Simulation summary

According to r2SCAN, the (022̄1) surface plane of Th₄Nd₃N₇ [R3, No. 146] has a surface energy γ of 1.35 J m⁻².